First-principles data

With DFT (r2SCAN), we obtain for Zn3Cu2Ti (No. 194) a ΔH_f of -0.1 eV/atom.